Computed values

monoclinic AgKSc2Se4 (space group P2/m) | DFT (PBEsol) | hole mass (harmonic mean over directions): 0.339 m_e
tetragonal C2InPbY6 (space group P4/mmm) | PET-OMAD-S (machine-learned potential) | lowest optical phonon at the zone centre (negative if imaginary): 69.98 cm⁻¹
hexagonal Ni2SeTe (space group P-6m2) | DFT (PBEsol) | density of states within about 0.2 eV of the Fermi level: 0.601 states/eV per atom | mean Fermi velocity: 4.451 10⁵ m/s
Li2TaPO6 (space group R3) | DFT (PBE) | mean electron mass: 1.20 electron masses